Computed values

crystal & theory & adsorption energy E$_{ads}$ of the O added between 1/2 and 1 ML [eV] \\
\hline
O on Zr(0001) under +0.7% strain & BEEF-vdW (Quantum ESPRESSO, free layers: 2, k points: 12, layers: 4) & -5.13 \\
O adlayer on a monolayer Co film on Ir(111) under an imposed strain of -4.8% & RPA (GPAW) & -1.16 \\
O on Pt(111) under -0.5% strain & RPA (VASP, free layers: 2, layers: 4) & 0.62 \\
atomic oxygen on a Ta monolayer on Ir/Ta(110) at a strain of -2% & RPA (VASP) & -4.20 \\
O adsorbed on the Os/Ru/Os(0001) sandwich structure & RPA (GPAW, free layers: 2, layers: 4) & -1.64 \\
O adlayer on a monolayer Pd film on Ru(0001) under an imposed strain of +0.8% & r2SCAN (our DFT code, four layers) & 0.97 \\
oxygen chemisorbed on a one-atom-thick rhodium overlayer on ruthenium on the (111) face of silver at +1.6 percent strain & RPA (GPAW, free layers: 2) & -1.10 \\
oxygen on a monolayer of Al on Ir on Rh(111) & r2SCAN (VASP, four layers) & -5.10 \\